DFT (PBEsol) gives a neutral vacancy on the indium sublattice in ordered TiIn$_{0.5}$Ga$_{0.5}$ (P4/mmm) (32-atom cell, from the pure elements) a formation energy of 2.07 eV.

HSE06 hybrid DFT gives a substitutional arsenic impurity at the silicon site in AlPdCaSi$_2$ (I$\bar{4}$m2) (1 in 18) a density of states within about 0.4 eV of the Fermi level of 0.175 states/eV per atom.